Calculated properties

CsBiZn₂Br₈ (R-3) by r²SCAN+rVV10 shifted to the HSE06 gap -> direct absorption onset at α = 1 μm⁻¹ 3.79 eV, theoretical absorption edge offset above Eg 0.16 eV, direct absorption onset at α = 10 μm⁻¹ 4.06 eV, α_direct at λ = 589 nm 0.00 per μm, ideal solar conversion efficiency of a 0.5 micron thick PV cell without phonon-assisted absorption 0.3 %
FeCo₄Al (C2/m) by DFT (r2SCAN) -> rigidity modulus 102 GPa, E 258 GPa, negative ratio of transverse to axial strain 0.26, volumetric mass density 7.72 g cm⁻³, inverse volume compressibility 180 GPa, elastic anisotropy (universal index) 1.4
MoSi (Pnma) by DFT (r2SCAN) -> Fermi-level DOS projected onto Mo 4d orbitals (per eV per Mo atom) 0.18, Fermi-level DOS projected onto Si 3p orbitals (per eV per Si atom) 0.029
V₃Mo₂Cr₂ (C2/m) by DFT (r2SCAN) -> 3d orbital population per V atom (occupied states) 3.9, centroid of the occupied V 3d PDOS (EF = 0) -1.44 eV, 4d orbital population per Mo atom (occupied states) 5.3, centroid of the occupied Mo 4d PDOS (EF = 0) -2.58 eV, 3d orbital population per Cr atom (occupied states) 5.1, centroid of the occupied Cr 3d PDOS (EF = 0) -1.78 eV
CuAg5Au2 (Pbam) by DFT (r2SCAN) -> ε″ (interband, 0.5 eV) 48, ε″ (interband, 0.75 eV) 13, ε″ (interband, 1 eV) 5.4, ε″ (interband, 1.25 eV) 2.9, ε″ (interband, 1.5 eV) 1.7, ε″ (interband, 2 eV) 1.5
Ge₅F₁₂ (P2₁/c) by r²SCAN+rVV10 -> K/G 1.32, longitudinal wave velocity 3.16 km/s, shear wave velocity 1.94 km/s, Debye sound velocity vD 2.14 km/s, Debye temperature TD 263 K, κ_min 0.67 W/(m K)
Ti₆Sn₂S (P-62m) by DFT (r2SCAN) -> N(EF) including spin-orbit coupling 0.75 per eV per atom
LiCr5Se8 (Cm) by DFT (r2SCAN) -> T_Curie 171 K, mean-field critical temperature 324 K, Weiss temperature θW 277 K, magnon energy bandwidth 95 meV, spin-wave exchange stiffness D 72 meV Å², magnetic exchange stiffness (Aex) 1.4 pJ/m
Sr₂RhBiN (P4/mmm) by r²SCAN+rVV10 -> wavelength of the dip in reflectivity 740 nm, minimum reflectance of the dip 44 %
FeC₄O₄·2H₂O (R-3) by r²SCAN+U+rVV10 -> slope of ln(magnetic moment) vs. ln(volume) -0.06, inverse volume compressibility 38.4 GPa
Zr₂FePt₉ (P4/mmm) by DFT (r2SCAN) -> average QTAIM charge of Zr 1.96 e, average QTAIM charge of Fe 1.05 e, average QTAIM charge of Pt -0.55 e
ScAgAu2Zn2 (P-3m1) by DFT (r2SCAN) -> 450 nm reflectance 50 %, 550 nm reflectance 59 %, 633 nm reflectance 64 %, 650 nm reflectance 66 %
Pd₁₂CuB₄ (Im-3) by DFT (r2SCAN) -> L* 80, a* -3, b* (CIELAB color) 9, metric chroma C*ab 10
In₆GaSn (P-1) by DFT (r2SCAN) -> average QTAIM charge of In 0.05 e, average QTAIM charge of Ga -0.15 e, average QTAIM charge of Sn -0.16 e
Ca₃ScHf₂P₆ (C2/m) by DFT (r2SCAN) -> Hf NQCC (absolute value) 227 MHz, position of the highest-frequency peak in the hafnium NQR spectrum 48.6 MHz
Sr2Mg12Ag5 (R-3m) by DFT (r2SCAN) -> E_f -0.13 eV/atom
C12H16Cl4N2Pd (C2/m) by r²SCAN+rVV10 shifted to the HSE06 gap -> index of refraction at 589 nm along a principal axis tilted 9° from a 1.58, n (E ∥ b, λ = 589 nm) 1.89, refractive index (589 nm, nearly ⊥ ab plane) 1.91
RhPt6Cu (C2/m) by DFT (r2SCAN) -> density of states at the Fermi level 1.31 per eV per atom
BaPt₃GeSb (Cmcm) by DFT (r2SCAN) -> Drude plasma energy ħΩ_p 3.20 eV, RMS Fermi velocity 5.04 ×10⁵ m/s, figure of merit ρ0λ 26.6 ×10⁻¹⁶ Ω m², smallest principal plasma frequency 2.72 eV, largest principal plasma frequency 3.67 eV, resistivity × MFP along the best axis 23.4 ×10⁻¹⁶ Ω m²
Pd₇ZnP₂ (I4/mmm) by DFT (r2SCAN) -> ε″ (interband, 0.5 eV) 52, ε″ (interband, 0.75 eV) 25, ε″ (interband, 1 eV) 30, ε″ (interband, 1.25 eV) 30, ε″ (interband, 1.5 eV) 28, ε″ (interband, 2 eV) 18
Ba₃Ag₃Ga (C2/m) by DFT (r2SCAN) -> Fermi-level DOS projected onto Ba 5d orbitals (per eV per Ba atom) 0.87, Fermi-level DOS projected onto Ag 4d orbitals (per eV per Ag atom) 0.037, Fermi-level DOS projected onto Ga 4s orbitals (per eV per Ga atom) 0.040, Fermi-level DOS projected onto Ga 4p orbitals (per eV per Ga atom) 0.78
PtInGa3 (P21/m) by DFT (r2SCAN) -> unscreened intraband plasma energy 5.76 eV, minimum Drude plasma frequency over polarization directions 4.15 eV, position of the lowest plasmon resonance 14.28 eV, −Re(ε)/Im(ε) at a wavelength of 633 nm 0.44, solar absorptance of an opaque sample 28 %, visible transmittance T_vis at a film thickness of 10 nm 12 %
La₄Ti₅Si₄O₂₂ (C2/m) by r²SCAN+U -> total magnetic moment per atom 0.06 Bohr magnetons per atom
CaZn2Ga2 (I4/mmm) by DFT (r2SCAN) -> mean atomic volume 18.8 Å3/atom
CrPa(PO₄)₂ (C2/m) by r²SCAN+U -> size of the spin moment per chromium atom with spin-orbit interaction included 3.17 μ_B, size of the spin moment per protactinium atom with spin-orbit interaction included 0.75 μ_B, total spin moment M_spin with spin–orbit coupling (SOC) 4.92 μB per formula unit
TaWCr2 (Fm-3m) by DFT (r2SCAN) -> real part of the dielectric constant at a wavelength of 633 nm 8.9, optical dielectric constant (imaginary part, 633 nm) 27
HfPd₂Zn (I4/mmm) by DFT (r2SCAN) -> E_f -0.70 eV/atom
Sc4Rh (I4/m) by DFT (r2SCAN) -> ⟨V_Bader⟩(Sc) 18.4 Å³, ⟨V_Bader⟩(Rh) 34.2 Å³
SrCaPd₅Ge₂ (P4/mmm) by DFT (r2SCAN) -> E_f -0.65 eV/atom
Th2PtP2 (P63/mmc) by DFT (r2SCAN) -> unscreened intraband plasma energy 2.22 eV, minimum Drude plasma frequency over polarization directions 1.95 eV, position of the lowest plasmon resonance 16.25 eV, solar absorptance of an opaque sample 52 %, visible transmittance T_vis at a film thickness of 10 nm 41 %, width of the hyperbolic region 0.00 eV
YPd₄ (I4/m) by DFT (r2SCAN) (remark: metallic, and in good metals electrons carry most of the heat) -> K/G 3.49, longitudinal wave velocity 4.37 km/s, shear wave velocity 1.99 km/s, Debye sound velocity vD 2.24 km/s, Debye temperature TD 260 K, κ_min 0.70 W/(m K)
C16H24N6O6S2 (P-1) by r²SCAN+rVV10 -> ⟨V_Bader⟩(C) 10.0 Å³, ⟨V_Bader⟩(H) 4.7 Å³, ⟨V_Bader⟩(O) 17.2 Å³, ⟨V_Bader⟩(N) 16.5 Å³, ⟨V_Bader⟩(S) 5.2 Å³